rev-vdW-DF2 run on Hf(N(CH3)2)(NH3)Cp adsorbed on Hf/N-terminated HfN(100) finished: closest Hf(ads)–N(surf) contact = 2.23 Å, shortest Hf-Hf bond length at the adsorbate/surface interface = 3.08 Å, closest N(ads)–Hf(surf) contact = 2.28 Å, closest C(ads)–Hf(surf) contact = 2.54 Å, longest Hf–N bond in the adsorbed species = 2.41 Å, longest C–N bond in the adsorbed species = 1.47 Å